1. RbCsMgCl4 (I4mm): DFT (PBEsol) lowest zone-center optical phonon frequency (negative if imaginary) 48.83 cm^-1, ε∞ (isotropic average) 2.726, isotropically averaged refractive index n(λ → ∞) 1.651, optical anisotropy Δn (ne − no) -0.016
2. rhombohedral Sc2GeS4 (R-3m): BEEF-vdW volume per atom 24.8 Å³/atom
3. tetragonal Cr3MnAl2 (P4mm), fixed Cr3MnGa2 cell: DFT (PBEsol) near-Fermi-level density of states (DOS, window half-width ≈ 0.2 eV) 0.712 states/eV per atom
4. rhombohedral CaBi2ZrO6 (R3), at 3 GPa: r2SCAN meta-GGA volume per atom 14.6 Å³/atom
5. trigonal MgYCu2Ga2 (P-3m1): rev-vdW-DF2 volume per atom 17.4 Å³/atom
6. ZnSnN2 (I-42d), on the lattice of ZnTiN2: PBE0 theoretical Eg (direct) 2.203 eV
7. trigonal HfZrPtSe6 (P3m1), +2.25% shear deformation between [11-20] and [1-100]: HSE06+D3(BJ) (remark: doubtful: the gap is so narrow that the bands may be crossed or inverted) theoretical energy gap 0.10 eV
8. WAu (Cmme): PET-MAD-S 1.6 (machine-learned potential) lowest zone-center optical phonon frequency (negative if imaginary) -31.04 cm^-1
9. monoclinic LaPd2Sn2 (C2/m): HSEsol volume per atom 22.4 Å³/atom
10. tetragonal LiGaS2 (lithium thiogallate) (I-42d): r²SCAN+D4 low-frequency dielectric constant 7.3
11. tetragonal Y2Sc2O (P4/mmm): DFT (PBEsol) (remark: without LO-TO splitting) highest-frequency Γ mode without LO–TO splitting 428 cm^-1
12. tetragonal La3Zn2 (I4/mmm): r2SCAN meta-GGA lowest zone-center optical phonon frequency (negative if imaginary) 55.04 cm^-1
13. trigonal InAl2N3 (P-3m1): r2SCAN meta-GGA (remark: without LO-TO splitting) highest-frequency Γ mode without LO–TO splitting 729 cm^-1
14. cubic cesium calcium bromide: r²SCAN+D3(BJ) theoretical Eg (direct) 5.517 eV
15. orthorhombic BaCaZnSb2 (Cmc2_1): r²SCAN+SOC theoretical Eg (direct) 0.503 eV
16. orthorhombic Ti3C (Immm): SCAN+rVV10 theoretical energy gap 0.00 eV
17. Y2O3 (Pbcn), at 5 GPa: r2SCAN meta-GGA maximum distance from Y to its first-shell neighbors 2.369 Å, volumetric change -2.942 %
18. trigonal Ge2SnS3Se3 (P3m1): rVV10 bulk modulus B 37 GPa
19. GaAl3Sb3As (Pmm2): BEEF-vdW (remark: without LO-TO splitting) highest-frequency Γ mode without LO–TO splitting 330 cm^-1
20. tetragonal BaZnGa2Si (I-4m2): DFT (PBEsol) ρλ figure of merit for c-axis transport 37.83 10⁻¹⁶ Ω m²
21. tetragonal Pt3Pd (I4/mmm), +3% (001) biaxial strain, out-of-plane dimension fixed: r2SCAN meta-GGA lowest zone-center optical phonon frequency (negative if imaginary) 88.73 cm^-1
22. orthorhombic Sr3Ga2SnPb (Imm2): DFT (PBEsol) formation enthalpy -0.59 eV atom⁻¹
23. rhombohedral CuGeSbTe (R3m): r²SCAN+D3(BJ)-ATM formation enthalpy -0.02 eV atom⁻¹
24. orthorhombic Sc2RuP (Amm2): PET-OMAD-S (machine-learned potential) (remark: doubtful: it relaxed to a cell whose proportions differ from the given one's by over 8%) volume per atom 16.8 Å³/atom